When AuCa<sub>2</sub> [No. 62] is calculated with DFT-r2SCAN (remark: metallic, and in good metals electrons carry most of the heat), the Pugh's ratio B/G is 2.86, the longitudinal speed of sound is 3.27 km s⁻¹, the shear wave velocity is 1.60 km s⁻¹, the mean acoustic wave velocity is 1.79 km s⁻¹, the Debye temperature T<sub>D</sub> is 175 K and the minimal lattice thermal conductivity (k<sub>min</sub>) is 0.38 W/mK.
When Ga<sub>4</sub>MnMgSe<sub>8</sub> [No. 5] is calculated with r2SCAN+rVV10, the largest spin magnetic moment in an atom-centered sphere is 4.28 μ_B.
When SmKSeS [No. 160] is calculated with r2SCAN+rVV10 shifted to the HSE06 gap, the ordinary refractive index at 589 nm is 2.42 and the refractive index n in the crystallographic c direction at λ = 589 nm is 2.25.
When W3RuIr2 [P4/mmm] is calculated with DFT-r2SCAN, the CIELAB lightness L* is 80, the redness (a*) is -1, the colour coordinate b* is -3 and the C*<sub>ab</sub> is 4.
We ran DFT-r2SCAN on In<sub>3</sub>ZnIr<sub>2</sub>Ca<sub>2</sub> [No. 8] and found that its average Bader charge of Ca is 1.39 e, its average Bader charge of Ir is -1.58 e, its average Bader charge of Zn is 0.03 e and its average Bader charge of In is 0.12 e.
We ran DFT-r2SCAN on CuFr<sub>3</sub>F<sub>6</sub> [No. 2] and found that its energy separation to the next valence band of the same spin is 0.00 eV.
When Pd<sub>5</sub>TaMg<sub>4</sub> [No. 123] is calculated with DFT-r2SCAN, the 5d orbital population per Ta atom (occupied states) is 4.0, the DOS-weighted average of E − E<sub>F</sub> over occupied Ta 5d states is -2.40 eV, the 4d orbital population per Pd atom (occupied states) is 9.5 and the DOS-weighted average of E − E<sub>F</sub> over occupied Pd 4d states is -3.45 eV.
When Au<sub>4</sub>CaAs [No. 216] is calculated with DFT-r2SCAN, the shortest Au–Au bond length is 2.77 angstrom, the shortest Au–As bond length is 3.25 angstrom and the shortest Ca–Au bond length is 3.25 angstrom.